Calculated properties

BaLu2Te4 [Pnma] by r2SCAN+rVV10 -> ρ_calc 6.98 g/cm3, energy above the lowest-energy combination of other phases -43 meV atom⁻¹, cohesion energy 4.81 eV/atom
1T-zirconium ditelluride by rVV10 -> ρ_calc 6.07 g/cm3, energy above the lowest-energy combination of other phases -66 meV atom⁻¹, total DOS at the Fermi energy 0.31 per eV per atom; vs expt.: density = 6.38 g/cm³
rhombohedral gallium germanium telluride [R-3m, rhombohedral] by r2SCAN+rVV10 -> ρ_calc 5.38 g/cm3, energy above the lowest-energy combination of other phases -3 meV atom⁻¹, cohesion energy 3.47 eV/atom; vs expt.: density = 5.3 g/cm³ (rhombohedral, directly measured, below X-ray density)
monoclinic potassium chromium trifluoride by r2SCAN+U -> ρ_calc 3.38 g/cm3, energy above the lowest-energy combination of other phases 43 meV atom⁻¹
OsSbTe [P21/c] by DFT-r2SCAN -> ρ_calc 10.82 g/cm3, energy above the lowest-energy combination of other phases -2 meV atom⁻¹, cohesion energy 4.44 eV/atom; vs expt.: density = 10.96 g/cm³ (arsenopyrite type, 298 K, X-ray density)
orthorhombic YZrGa3 [Cmcm, orthorhombic] by DFT-r2SCAN -> ρ_calc 6.43 g/cm3, energy above the lowest-energy combination of other phases 28 meV atom⁻¹, cohesion energy 4.39 eV/atom, total DOS at the Fermi energy 0.39 per eV per atom
tetragonal CuCd2InS4 [I-4, tetragonal] by DFT-r2SCAN -> ρ_calc 4.75 g/cm3, energy above the lowest-energy combination of other phases 6 meV atom⁻¹, cohesion energy 3.25 eV/atom
trigonal RbCu3O2 [P-3m1, trigonal] by DFT-r2SCAN -> ρ_calc 4.38 g/cm3, energy above the lowest-energy combination of other phases 11 meV atom⁻¹, cohesion energy 3.80 eV/atom
trigonal Ni5Ga6 [P-3m1, trigonal] by DFT-r2SCAN -> ρ_calc 8.46 g/cm3, energy above the lowest-energy combination of other phases 35 meV atom⁻¹, cohesion energy 4.04 eV/atom, total DOS at the Fermi energy 0.37 per eV per atom
monoclinic (NS2)8(AsF6)7(PF6) [C2/m, monoclinic] by rev-vdW-DF2 -> ρ_calc 2.74 g/cm3, energy above the lowest-energy combination of other phases 63 meV atom⁻¹
rhombohedral ScNbCN [R3m, rhombohedral] by DFT-r2SCAN -> ρ_calc 6.00 g/cm3, energy above the lowest-energy combination of other phases 138 meV atom⁻¹, cohesion energy 6.99 eV/atom, total DOS at the Fermi energy 0.34 per eV per atom
tetragonal Li2MgZrO4 [I-4m2, tetragonal] by r2SCAN+rVV10 -> ρ_calc 4.09 g/cm3, energy above the lowest-energy combination of other phases 15 meV atom⁻¹, cohesion energy 5.79 eV/atom
tetragonal Tb4Se5 [I4/m, tetragonal] by r2SCAN+rVV10 -> ρ_calc 7.35 g/cm3, energy above the lowest-energy combination of other phases 8 meV atom⁻¹, total DOS at the Fermi energy 0.32 per eV per atom
hexagonal calcium hydroxychloride [P6_3mc, hexagonal] by r2SCAN+rVV10 -> ρ_calc 2.46 g/cm3, energy above the lowest-energy combination of other phases -65 meV atom⁻¹, cohesion energy 4.58 eV/atom
tetragonal Bi7Ga16ReS32 [I4, tetragonal] by DFT-r2SCAN -> ρ_calc 4.58 g/cm3, energy above the lowest-energy combination of other phases 46 meV atom⁻¹, cohesion energy 3.59 eV/atom
orthorhombic Sr3PtZn2 [Pnma, orthorhombic] by DFT-r2SCAN -> ρ_calc 5.33 g/cm3, energy above the lowest-energy combination of other phases 7 meV atom⁻¹, cohesion energy 2.82 eV/atom, total DOS at the Fermi energy 0.67 per eV per atom
trigonal TaNi15Si24 [P3m1, trigonal] by DFT-r2SCAN -> ρ_calc 5.45 g/cm3, energy above the lowest-energy combination of other phases 94 meV atom⁻¹, cohesion energy 5.06 eV/atom, total DOS at the Fermi energy 0.27 per eV per atom
cubic Tc2FeSi [Fm-3m, cubic] by DFT-r2SCAN -> ρ_calc 9.05 g/cm3, energy above the lowest-energy combination of other phases -5 meV atom⁻¹, cohesion energy 5.79 eV/atom, total DOS at the Fermi energy 0.63 per eV per atom
Rb2SnI6 [Fm-3m] by DFT-r2SCAN -> ρ_calc 4.36 g/cm3, energy above the lowest-energy combination of other phases 10 meV atom⁻¹, cohesion energy 2.38 eV/atom
tetragonal antimony oxysulfide [P4/nmm, tetragonal] by r2SCAN+rVV10 -> ρ_calc 5.40 g/cm3, energy above the lowest-energy combination of other phases 69 meV atom⁻¹, cohesion energy 3.55 eV/atom; vs expt.: Sb2OS2 (kermesite, P-1): density = 4.6 g/cm³ (specific gravity of natural mineral)
monoclinic Cd24Zn7RuO32 [Cm, monoclinic] by DFT-r2SCAN -> ρ_calc 6.45 g/cm3, energy above the lowest-energy combination of other phases 92 meV atom⁻¹, cohesion energy 3.32 eV/atom, total DOS at the Fermi energy 0.03 per eV per atom
K2Cu2ThS4 [C2/m] by DFT-r2SCAN -> ρ_calc 4.50 g/cm3, energy above the lowest-energy combination of other phases 1 meV atom⁻¹, cohesion energy 4.45 eV/atom
Ag3InI6 [C2] by r2SCAN+rVV10 -> ρ_calc 5.32 g/cm3, energy above the lowest-energy combination of other phases 20 meV atom⁻¹, cohesion energy 2.45 eV/atom
monoclinic BaRh2Bi2 [P2_1/m, monoclinic] by r2SCAN+rVV10 -> ρ_calc 10.23 g/cm3, energy above the lowest-energy combination of other phases 16 meV atom⁻¹, cohesion energy 4.32 eV/atom, total DOS at the Fermi energy 0.55 per eV per atom
tetragonal copper diselenide [I-42m, tetragonal], no spin by r2SCAN+rVV10 -> ρ_calc 5.38 g/cm3, cohesion energy 3.19 eV/atom, total DOS at the Fermi energy 0.618 per eV per atom
monoclinic Ru5Ir7 [Cm, monoclinic] by DFT-r2SCAN -> ρ_calc 18.41 g/cm3, energy above the lowest-energy combination of other phases 22 meV atom⁻¹, cohesion energy 6.81 eV/atom, total DOS at the Fermi energy 0.93 per eV per atom
monoclinic Cs3GeTe3 [C2/c, monoclinic] by r2SCAN+rVV10 -> ρ_calc 4.65 g/cm3, energy above the lowest-energy combination of other phases -66 meV atom⁻¹, cohesion energy 3.00 eV/atom
tetragonal Mg2OSe [I-42d, tetragonal] by DFT-r2SCAN -> ρ_calc 3.39 g/cm3, energy above the lowest-energy combination of other phases 176 meV atom⁻¹, cohesion energy 4.24 eV/atom
LuSc15In16S48 [P1] by HSE06+D3 -> ρ_calc 3.91 g/cm3, energy above the lowest-energy combination of other phases 51 meV atom⁻¹
cubic Ca8O [Fm-3m, cubic], no spin by DFT-r2SCAN -> ρ_calc 1.76 g/cm3, cohesion energy 2.75 eV/atom, total DOS at the Fermi energy 0.90 per eV per atom
tetragonal Sc5SiSe4 [I4/m, tetragonal] by r2SCAN+rVV10 -> ρ_calc 4.66 g/cm3, energy above the lowest-energy combination of other phases 4 meV atom⁻¹, cohesion energy 5.36 eV/atom, total DOS at the Fermi energy 0.47 per eV per atom
Pd20CuAu15 [C2/m], no spin by DFT-r2SCAN -> ρ_calc 14.90 g/cm3, cohesion energy 3.87 eV/atom, total DOS at the Fermi energy 0.852 per eV per atom